DFT results

Formula & Case & Method & Remark & Overall reaction energy per atom removed [eV] \\
\hline
GaF$_3$(01$\bar{1}$2) carrying one additional GaF$_3$ formula unit & reaction Ga* + 3 F* + TMEDA(g) → GaF3(TMEDA)(g) (TMEDA = tetramethylethylenediamine) at the added Ga atom (originally bonded to 6 F), periodic surface cell, 2.01 nm² in area & RPBE//r²SCAN+rVV10 & not checked against measurements & -0.34 \\
fluorinated ($\bar{1}$11) surface of monoclinic HfO$_2$ with 18.3 F atoms per nm² & reaction Hf* + 4 F* + 3 C2H6(g) → Hf vacancy + HfF(C2H5)3(g) + 3 HF(g) at a top Hf atom (originally bonded to 6 F; already out on the surface, 6.3 Å from its lattice site), on a reconstructed surface, cell area 1.31 nm² & ωB97M-V//r²SCAN+rVV10 & r2SCAN+rVV10 missed its lab check on which materials etch; the surface has many rebuilt forms, and lower ones may exist; the surface is metastable, as it has a lower form & 9.91 \\